Calculated properties

r2SCAN+U gives Br9Li2PuRb3 (space group P-3m1) a ΔE_hull of 29 meV atom⁻¹ and a density of 4.07 g cm⁻³.

r2SCAN+rVV10 gives La2(C3H2O6)3·6H2O (space group R32) a ΔE_hull of 74 meV atom⁻¹, an atomisation energy per atom of 4.91 eV per atom and a density of 2.28 g cm⁻³.